DFT results

compound & space group & functional & result \\
\hline
gallium orthovanadate & Cmmm, #65 & SevenNet-l3i5 (machine-learned potential) & lowest optical-branch frequency at the BZ center (negative for an imaginary mode) -194.3 cm-1 \\
GePbCSn & R3m, #160 & PBEsol & formation energy 0.80 eV per atom \\